Computed values

tetragonal As4Cl2Cu4La5O4 (I4/mmm) was studied in r²SCAN, where its shear elastic modulus equals 40 GPa and its E equals 104 GPa.
Within r2SCAN+rVV10, tetragonal CuGaS3Zn (I-42d) is found to have a shear elastic modulus of 38 GPa and an E of 98 GPa.
hexagonal AsCHf2 (P63/mmc) was studied in r²SCAN, where its shear elastic modulus equals 119 GPa and its E equals 293 GPa.
RbSnS4 (P21/c) was studied in r2SCAN+rVV10, where its shear elastic modulus equals 12 GPa and its E equals 30 GPa.
Fe4Co3Si3 (R3m) was studied in r²SCAN, where its shear elastic modulus equals 124 GPa and its E equals 319 GPa.
Within r2SCAN+U, rhombohedral ordered Mg0.5Zn0.5FeTiP3O12 (R3) is found to have a shear elastic modulus of 61 GPa and an E of 160 GPa.
Within GGA-PBEsol, monoclinic N4Sc5Zr (Cm) is found to have a shear elastic modulus of 102 GPa and an E of 249 GPa.
Rh3SnBi2 (Cmcm) was studied in r²SCAN, where its shear elastic modulus equals 50 GPa and its E equals 132 GPa.
Within r2SCAN+rVV10, hexagonal HfSe (P-6m2) is found to have a shear elastic modulus of 86 GPa and an E of 214 GPa.
tetragonal NiPZr4 (P4/mcc) was studied in GGA-PBEsol, where its shear elastic modulus equals 51 GPa and its E equals 136 GPa.
rhombohedral HfMgN2 (R-3m) was studied in r²SCAN, where its shear elastic modulus equals 144 GPa and its E equals 347 GPa.
tetragonal B5CLa (P4mm) was studied in r²SCAN, where its shear elastic modulus equals 141 GPa and its E equals 341 GPa.
orthorhombic BiCuS (Pnma) was studied in r2SCAN+rVV10, where its shear elastic modulus equals 12 GPa and its E equals 35 GPa.
Sc5Rh2Ga4 (Pbam) was studied in r²SCAN, where its shear elastic modulus equals 47 GPa and its E equals 122 GPa.
TiNbSbO6 (P21/c) was studied in r²SCAN, where its shear elastic modulus equals 63 GPa and its E equals 160 GPa.
monoclinic NaO4V2 (C2/c) was studied in r2SCAN+U, where its shear elastic modulus equals 40 GPa and its E equals 102 GPa.
Within r²SCAN, tetragonal GeHfTe (P4/nmm) is found to have a shear elastic modulus of 33 GPa and an E of 78 GPa.
Within r²SCAN, tetragonal AgNiTi4 (P4/mmm) is found to have a shear elastic modulus of 55 GPa and an E of 146 GPa.
Within r2SCAN+rVV10, BaPd2Zn3 (Cmcm) is found to have a shear elastic modulus of 26 GPa and an E of 69 GPa.
Within r2SCAN+U, Ca2MnTaO6 (P21/m) is found to have a shear elastic modulus of 85 GPa and an E of 217 GPa.
Within r²SCAN, orthorhombic B6Nb3Ti2 (Amm2) is found to have a shear elastic modulus of 215 GPa and an E of 506 GPa.
Within r2SCAN+rVV10, monoclinic LaO4Y (Cm) is found to have a shear elastic modulus of 59 GPa and an E of 155 GPa.
cubic Mn15Ni16Ti (Fm-3m) was studied in r²SCAN, where its shear elastic modulus equals 61 GPa and its E equals 162 GPa.
tetragonal Ca2InP3Pt7 (I-4m2) was studied in r²SCAN, where its shear elastic modulus equals 51 GPa and its E equals 139 GPa.
Within r²SCAN, hexagonal B4TaTi (P6/mmm) is found to have a shear elastic modulus of 251 GPa and an E of 583 GPa.
Within r²SCAN, tetragonal Ir2Si2Th (P4/nmm) is found to have a shear elastic modulus of 92 GPa and an E of 241 GPa.
trigonal Al15Ge16O48W (P312) was studied in r²SCAN, where its shear elastic modulus equals 72 GPa and its E equals 185 GPa.
YSc2Mg2 (Cmcm) was studied in r²SCAN, where its shear elastic modulus equals 21 GPa and its E equals 55 GPa.
Within r²SCAN, tetragonal CuPdSc2 (P4/mmm) is found to have a shear elastic modulus of 41 GPa and an E of 108 GPa.
Within r²SCAN, triclinic Ca8NaO50Si10SmTi10 (P1) is found to have a shear elastic modulus of 72 GPa and an E of 182 GPa.
monoclinic Rh48SiW23 (Pm) was studied in r²SCAN, where its shear elastic modulus equals 143 GPa and its E equals 371 GPa.
Within r2SCAN+rVV10, hexagonal BeHf6Sb2 (P-62m) is found to have a shear elastic modulus of 82 GPa and an E of 204 GPa.